BaSrTi₂O₆ (space group Amm2), +1% uniaxial strain along [100] / DFT (PBEsol) / unit cell dimension a 7.923 Å / unit-cell parameter b 5.571 Å / unit-cell edge length c 5.582 Å / ρ 5.616 g/cm^3 / mean nearest-neighbor separation 2.070 Å / shortest Ba–neighbor distance in the first coordination shell 2.745 Å